Calculated properties

GGA-PBE predicts that Pd6ZnHg (space group P-6m2) (remark: doubtful: it includes the strain energy of another functional's geometry) has a ΔE_mix vs. P63/mmc Pd₃Zn and P63/mmc Pd₃Hg of 16.98 meV per atom.